{"formula": "NbCl5 adsorbed on H-terminated Si(111), with one H on each top Si atom", "case": "molecular adsorption, coverage 0.87 nm⁻²", "xc": "r²SCAN+rVV10", "d_min(Nb_ads-H_surf) [Å]": 2.42, "largest Nb-Cl bond length change upon adsorption [Å]": 0.044}